Relaxed structures from a DFT study of Au on Ga's site in GaP (F-43m)

They can include metastable forms and reference structures, such as a clean host or a free molecule. Learned potentials proposed many of the starting structures, and made any amorphous part.

A periodic cell (AuGa127P128, charge -1, net moment 1 μB), relaxed in r2SCAN:
256
Lattice="-10.9039 10.9039 10.9039 10.9039 -10.9039 10.9039 10.9039 10.9039 -10.9039" pbc="T T T"
Ga 10.895 8.185 -8.167
P 12.262 6.834 -6.796
P 9.525 9.544 -6.807
Ga 8.164 13.632 -5.454
Ga 10.895 5.462 -5.444
Ga 8.147 8.192 -5.437
Ga 10.891 10.906 -5.447
P 6.812 4.087 -4.088
P 12.264 4.095 -4.087
P 9.525 6.823 -4.086
P 6.77 9.549 -4.081
P 9.523 12.265 -4.087
Ga 5.408 13.623 -2.756
Ga 5.449 2.726 -2.724
Ga 10.904 2.727 -2.725
Ga 16.354 2.727 -2.726
Ga 2.726 5.453 -2.726
Ga 8.172 5.451 -2.72
Ga 13.629 5.458 -2.726
Ga 5.408 8.185 -2.696
Ga 10.891 8.183 -2.724
Au 2.725 10.904 -2.726
Ga 8.144 10.904 -2.726
Ga 2.726 16.355 -2.726
P 1.364 1.363 -1.361
P 6.814 1.362 -1.362
P 12.268 1.364 -1.363
P 17.718 1.363 -1.364
P 4.088 4.086 -1.36
P 9.54 4.087 -1.363
P 14.995 4.095 -1.364
P 1.369 6.81 -1.357
P 6.809 6.807 -1.361
P 12.262 6.821 -1.366
P 9.523 9.543 -1.365
P 6.77 12.259 -1.371
P 4.082 14.997 -1.357
P 1.363 17.722 -1.36
P 4.052 9.485 -1.307
P 1.399 12.323 -1.306
Ga 0.001 0.001 0.001
Ga 5.45 -0.001 0.001
Ga 10.906 -0.002 0
Ga 16.353 0.002 0
Ga 2.728 2.725 0.005
Ga 8.18 2.723 0.002
Ga 13.632 2.731 0
Ga 5.454 5.446 0.009
Ga 0.007 5.452 -0.003
Ga 10.901 5.454 -0.002
Ga 2.744 8.139 0.039
Ga 8.164 8.176 0.002
Ga 0.043 10.934 -0.006
Ga 5.408 10.874 -0.006
Ga 10.891 10.902 -0.005
Ga 8.147 13.616 -0.014
Ga 2.707 13.669 0.039
Ga -0.003 16.362 0.009
Ga 5.444 16.356 -0.003
Ga 2.723 19.083 0.005
P 1.36 -1.361 1.37
P 6.815 -1.362 1.362
P 17.716 -1.362 1.362
P -1.364 1.362 1.362
P 4.091 1.361 1.37
P 9.543 1.362 1.362
P 14.992 1.366 1.36
P 1.362 4.084 1.369
P 6.819 4.081 1.369
P 12.266 4.095 1.358
P -1.355 6.817 1.362
P 4.094 6.775 1.403
P 9.537 6.815 1.363
P 1.369 9.535 1.368
P 6.809 9.539 1.371
P -1.358 12.269 1.371
P 4.082 12.273 1.368
P 9.525 12.264 1.355
P 1.357 15.033 1.403
P 6.806 14.991 1.362
P -1.368 17.727 1.369
Ga 5.454 -2.724 2.729
Ga 16.348 -2.723 2.726
Ga 2.726 0 2.733
Ga 8.183 -0.005 2.725
Ga 13.629 0 2.727
Ga 19.076 0.005 2.725
Ga -0.003 2.724 2.729
Ga 5.46 2.719 2.736
Ga 10.911 2.723 2.726
Ga 16.358 2.735 2.72
Ga 8.182 5.447 2.731
Ga -2.722 5.457 2.722
Ga 13.632 5.477 2.702
Ga 0.007 8.181 2.726
Ga 5.454 8.169 2.733
Ga 10.901 8.18 2.724
Ga -2.721 10.909 2.727
Ga 2.726 10.904 2.725
Ga 8.172 10.899 2.727
Ga -0.003 13.639 2.733
Ga 5.444 13.626 2.726
Ga -2.731 16.361 2.731
Ga 2.728 5.427 2.751
Ga 2.723 16.38 2.751
P 14.998 4.129 4.05
P 6.818 -4.089 4.09
P 17.71 -4.087 4.091
P 4.093 -1.36 4.095
P 9.546 -1.365 4.082
P 14.986 -1.369 4.085
P 1.358 1.36 4.095
P 6.83 1.36 4.097
P 12.273 1.369 4.085
P 17.713 1.365 4.082
P -1.367 4.089 4.09
P 4.093 4.07 4.108
P 9.549 4.087 4.091
P -4.085 6.823 4.084
P 1.362 6.809 4.094
P 6.819 6.809 4.097
P 12.266 6.82 4.083
P -1.361 9.542 4.091
P 4.088 9.538 4.092
P 9.54 9.541 4.091
P -4.089 12.266 4.091
P 1.363 12.27 4.092
P 6.812 12.266 4.091
P -1.368 14.998 4.097
P 4.089 14.999 4.094
Ga 13.611 -2.765 5.413
Ga 8.191 -2.728 5.45
Ga 13.648 2.765 5.413
Ga 16.348 -5.452 5.456
Ga 5.454 -5.45 5.454
Ga 2.726 -2.714 5.464
Ga 5.464 -0.002 5.457
Ga 10.947 -0.03 5.459
Ga 16.312 0.03 5.459
Ga 2.725 2.714 5.464
Ga 8.208 2.712 5.466
Ga -0.003 5.45 5.454
Ga 5.46 5.442 5.46
Ga 10.911 5.452 5.456
Ga -2.724 8.181 5.451
Ga 2.728 8.173 5.453
Ga 8.18 8.177 5.456
Ga -5.453 10.905 5.451
Ga 0.002 10.906 5.452
Ga 5.449 10.902 5.452
Ga -2.729 13.631 5.456
Ga 2.723 13.635 5.453
Ga 8.175 13.626 5.451
P 6.815 -6.816 6.816
P 4.093 -4.083 6.818
P 9.546 -4.097 6.813
P 14.986 -4.093 6.809
P 1.356 -1.357 6.821
P 6.832 -1.361 6.817
P 12.302 -1.419 6.759
P 4.095 1.357 6.821
P 9.585 1.355 6.823
P 14.956 1.419 6.759
P -4.095 4.097 6.813
P 1.358 4.083 6.818
P 6.83 4.081 6.818
P 12.273 4.094 6.809
P -1.364 6.817 6.816
P 4.091 6.808 6.817
P 9.543 6.817 6.816
P -4.09 9.542 6.815
P 1.364 9.539 6.815
P 6.814 9.541 6.816
P -1.363 12.267 6.816
P 4.087 12.268 6.815
Ga 10.947 -2.719 8.148
Ga 10.906 -8.178 8.176
Ga 8.183 -5.453 8.173
Ga 5.464 -2.721 8.176
Ga 2.726 0 8.178
Ga 8.211 0 8.178
Ga -0.013 2.721 8.176
Ga 5.464 2.721 8.18
Ga 10.947 2.719 8.208
Ga 2.726 5.445 8.178
Ga -2.732 5.453 8.173
Ga 8.183 5.453 8.184
Ga -5.455 8.178 8.176
Ga 0.001 8.177 8.177
Ga 5.45 8.177 8.179
Ga 10.906 8.178 8.18
Ga -8.178 10.904 8.178
Ga -2.726 10.904 8.178
Ga 2.726 10.904 8.178
Ga 8.177 10.904 8.178
P 9.543 -6.817 9.54
P 6.83 -4.081 9.538
P 4.095 -1.357 9.535
P 9.585 -1.355 9.533
P 1.356 1.357 9.535
P 6.832 1.361 9.539
P -1.379 4.081 9.538
P 4.093 4.083 9.538
P 9.546 4.096 9.543
P -4.092 6.817 9.54
P 1.36 6.808 9.539
P 6.815 6.816 9.541
P -6.817 9.541 9.543
P -1.363 9.541 9.54
P 4.087 9.539 9.541
P 9.541 9.542 9.541
Ga 8.18 -8.177 10.901
Ga 5.46 -5.442 10.897
Ga 2.725 -2.714 10.892
Ga 8.208 -2.712 10.89
Ga 5.464 0.002 10.899
Ga 2.726 2.714 10.892
Ga 8.191 2.728 10.906
Ga -0.009 5.442 10.897
Ga 5.454 5.45 10.902
Ga -2.729 8.177 10.901
Ga 2.723 8.173 10.903
Ga 8.175 8.181 10.905
P 4.093 -4.07 12.248
P 1.358 4.07 12.248
P 6.819 -6.809 12.259
P 1.358 -1.36 12.261
P 6.83 -1.36 12.259
P 4.093 1.36 12.261
P 6.818 4.089 12.267
P -6.815 6.82 12.273
P -1.368 6.809 12.259
P 4.089 6.809 12.262
P 1.363 9.538 12.264
Ga 5.46 -2.719 13.62
Ga 2.726 0 13.624
Ga -0.009 2.719 13.62
Ga 5.454 2.724 13.628
Ga -2.731 5.447 13.625
Ga 2.723 5.427 13.605
Ga -0.003 8.169 13.624
P 4.091 -1.361 14.987
P 1.36 1.361 14.987
P -1.368 4.081 14.987
P 4.089 4.084 14.987
P 1.357 6.775 14.953
Ga 5.454 -5.446 16.347
Ga -0.003 5.446 16.347
Ga 2.728 -2.725 16.351
Ga 0.001 -0.001 16.355
Ga 2.723 2.725 16.351
P 4.088 -4.086 17.716
P 1.364 -1.363 17.718
P -1.363 1.362 17.719
P 4.087 1.363 17.718
P 1.363 4.086 17.716

A periodic cell (AuGa127P128, charge -2), relaxed in r2SCAN:
256
Lattice="-10.9039 10.9039 10.9039 10.9039 -10.9039 10.9039 10.9039 10.9039 -10.9039" pbc="T T T"
Ga 10.889 8.193 -8.16
Ga 8.178 10.904 -8.156
P 12.26 6.821 -6.808
P 9.536 9.545 -6.794
P 6.819 12.262 -6.794
Ga 10.889 5.47 -5.437
Ga 8.13 8.189 -5.44
Ga 13.611 8.193 -5.437
Ga 5.463 10.857 -5.44
Ga 5.466 16.338 -5.437
P 6.814 4.096 -4.089
P 12.264 4.094 -4.086
P 9.536 6.835 -4.084
P 14.987 6.818 -4.086
P 6.793 9.519 -4.111
P 12.246 9.545 -4.084
P 4.109 12.262 -4.084
P 6.819 14.973 -4.084
P 4.091 17.714 -4.086
Ga 5.463 8.189 -2.773
Ga 5.453 2.733 -2.729
Ga 10.902 2.733 -2.722
Ga 13.638 5.443 -2.716
Ga 8.178 5.473 -2.726
Ga 10.892 8.189 -2.678
Ga 2.747 10.904 -2.726
Au 8.178 10.904 -2.726
Ga 5.463 13.618 -2.679
Ga 2.717 16.365 -2.716
P 1.362 1.363 -1.362
P 6.818 1.367 -1.366
P 12.266 1.364 -1.363
P 17.722 1.36 -1.359
P 4.091 4.094 -1.365
P 9.541 4.096 -1.362
P 15.003 4.078 -1.361
P 1.368 6.818 -1.365
P 6.819 6.835 -1.367
P 12.286 6.795 -1.36
P 4.109 9.545 -1.367
P 1.37 12.267 -1.362
P 4.069 15.012 -1.36
P 9.562 9.519 -1.341
P 6.793 12.289 -1.341
Ga -0.002 0.004 0.007
Ga 16.357 -0.004 0.007
Ga 2.732 2.731 -0.004
Ga 8.181 2.733 -0.001
Ga 13.635 2.721 0.006
Ga 0.005 5.458 -0.004
Ga 5.466 5.47 -0.015
Ga 10.911 5.454 0.008
Ga 2.744 8.193 -0.015
Ga 8.225 8.189 -0.011
Ga 13.627 8.17 0.008
Ga 0.007 10.907 -0.001
Ga 10.892 10.857 -0.011
Ga 5.463 10.951 -0.011
Ga 2.728 13.637 0.008
Ga 8.13 13.618 -0.011
Ga -0.005 16.362 0.006
Ga 5.444 16.353 0.008
P 6.819 9.545 1.343
P 9.536 12.262 1.343
P 1.36 -1.361 1.368
P 6.814 -1.364 1.363
P 17.718 -1.364 1.37
P -1.363 1.364 1.37
P 4.099 1.365 1.352
P 9.541 1.364 1.363
P 14.995 1.361 1.368
P 1.368 4.094 1.357
P 6.817 4.094 1.361
P 12.272 4.083 1.368
P 4.095 6.821 1.357
P 9.543 6.795 1.383
P 1.368 9.543 1.361
P -1.362 12.267 1.363
P 4.069 12.27 1.383
P 1.356 14.998 1.368
P -1.366 17.721 1.368
Ga 5.446 -2.721 2.732
Ga 2.734 0.01 2.718
Ga 8.178 0 2.726
Ga 13.621 -0.01 2.717
Ga 0.007 2.733 2.729
Ga 5.456 2.731 2.72
Ga 10.909 2.721 2.732
Ga 16.37 2.711 2.744
Ga 8.187 5.443 2.735
Ga 13.637 5.444 2.734
Ga -2.716 5.461 2.717
Ga 2.734 5.46 2.718
Ga 0.005 8.183 2.72
Ga 5.466 8.193 2.708
Ga 10.911 8.171 2.724
Ga -2.726 10.904 2.726
Ga 2.717 10.914 2.735
Ga 8.178 10.904 2.705
Ga -0.005 13.635 2.732
Ga 5.444 13.637 2.724
Ga 2.718 16.364 2.734
P 6.813 -4.078 4.1
P 4.083 -1.361 4.092
P 9.542 -1.363 4.089
P 14.973 -1.366 4.07
P 1.382 1.366 4.07
P 6.814 1.363 4.089
P 12.272 1.361 4.092
P -1.36 4.109 4.07
P 4.095 4.094 4.084
P 9.542 4.078 4.1
P 14.999 4.083 4.096
P -4.087 6.81 4.092
P 1.368 6.821 4.084
P 6.817 6.818 4.084
P 12.272 6.81 4.095
P -1.363 9.54 4.089
P 4.091 9.543 4.084
P 9.541 9.54 4.082
P -4.089 12.268 4.089
P 1.352 12.269 4.1
P 6.814 12.267 4.082
P -1.366 14.998 4.092
P 4.083 14.998 4.095
Ga 13.632 -2.733 5.445
Ga 2.723 2.733 5.445
Ga 0.007 5.449 5.445
Ga 5.456 5.458 5.447
Ga 2.732 8.183 5.447
Ga 8.181 8.179 5.445
Ga 5.453 10.907 5.445
Ga 10.902 10.9 5.445
Ga 8.174 13.628 5.445
Ga 5.446 -5.446 5.457
Ga 8.176 -2.72 5.458
Ga -0.012 0.047 5.464
Ga 5.444 0.004 5.454
Ga 10.911 -0.004 5.454
Ga -2.679 2.715 5.464
Ga 8.179 2.72 5.458
Ga 13.647 2.711 5.467
Ga 10.909 5.446 5.457
Ga -2.723 8.171 5.454
Ga -5.446 10.903 5.458
Ga -0.007 10.905 5.458
Ga -2.73 13.637 5.454
Ga 2.72 13.635 5.457
P 6.814 -6.815 6.814
P 9.542 -4.089 6.815
P 14.973 -4.108 6.812
P 6.811 -1.359 6.819
P 12.274 -1.364 6.815
P -1.342 1.385 6.793
P 4.081 1.364 6.815
P 9.544 1.36 6.819
P 1.382 4.109 6.812
P 6.814 4.089 6.815
P 12.272 4.086 6.818
P -1.363 6.808 6.815
P 4.099 6.826 6.813
P 9.541 6.815 6.814
P -4.086 9.537 6.819
P 1.362 9.54 6.815
P 6.818 9.544 6.812
P -6.815 12.268 6.815
P -1.367 12.27 6.819
P 4.089 12.267 6.814
P 9.537 12.263 6.812
Ga -0.012 2.715 8.131
Ga 8.178 -5.452 8.178
Ga 13.621 -5.461 8.168
Ga 5.444 -2.724 8.182
Ga 10.911 -2.724 8.175
Ga 2.704 0 8.178
Ga 8.178 0 8.178
Ga 5.444 2.724 8.175
Ga 10.911 2.724 8.182
Ga -2.726 5.43 8.178
Ga 2.734 5.461 8.168
Ga 8.178 5.452 8.178
Ga -5.451 8.171 8.182
Ga -0.002 8.171 8.175
Ga 5.458 8.184 8.177
Ga 10.897 8.184 8.179
Ga -8.178 10.904 8.178
Ga -2.726 10.904 8.178
Ga 2.726 10.904 8.178
Ga 8.178 10.904 8.178
Ga 5.458 13.624 8.179
P 9.541 -6.815 9.542
P 6.814 -4.089 9.541
P 4.081 -1.364 9.542
P 9.544 -1.359 9.538
P 1.342 1.358 9.537
P 6.811 1.36 9.538
P -1.368 4.069 9.537
P 4.083 4.086 9.539
P 9.542 4.089 9.541
P -4.09 6.808 9.542
P 1.36 6.81 9.539
P 6.814 6.815 9.542
P 12.256 6.826 9.543
P -6.815 9.54 9.541
P -1.367 9.537 9.538
P 4.089 9.541 9.542
P 9.537 9.544 9.545
Ga 8.181 -8.179 10.911
Ga 5.456 -5.458 10.909
Ga 8.179 -2.72 10.898
Ga 5.444 -0.004 10.903
Ga 2.708 2.711 10.889
Ga 8.176 2.72 10.898
Ga -0.015 5.434 10.889
Ga 5.446 5.446 10.9
Ga -8.184 8.183 10.909
Ga -2.73 8.171 10.903
Ga 2.72 8.173 10.9
Ga 8.174 8.179 10.911
Ga -5.446 10.905 10.898
Ga -0.007 10.903 10.898
P 6.817 -6.818 12.272
P 4.095 -4.094 12.272
P 9.542 -4.078 12.256
P 1.382 -1.366 12.287
P 6.814 -1.363 12.267
P 4.083 1.361 12.264
P -4.092 4.109 12.287
P 1.356 4.083 12.261
P 6.813 4.078 12.256
P -6.82 6.821 12.272
P -1.366 6.81 12.264
P 4.083 6.81 12.261
P 1.352 9.539 12.256
Ga 5.456 -2.731 13.636
Ga 2.734 -0.01 13.639
Ga -0.015 2.711 13.612
Ga 5.446 2.721 13.624
Ga 2.718 5.444 13.622
Ga 8.168 5.443 13.621
Ga -2.736 5.461 13.639
Ga -0.005 8.173 13.624
Ga 5.444 8.171 13.633
P 4.099 -1.365 15.004
P 1.36 1.361 14.988
P -1.366 4.086 14.988
P 4.083 4.083 14.988
P 1.356 6.81 14.988
P 6.812 6.795 14.973
Ga 5.444 5.454 16.349
Ga 2.732 -2.731 16.361
Ga 2.72 2.721 16.351
Ga -0.005 5.446 16.351
P 1.362 -1.363 17.718
P 1.352 4.078 17.717
Ga -0.007 2.72 19.081
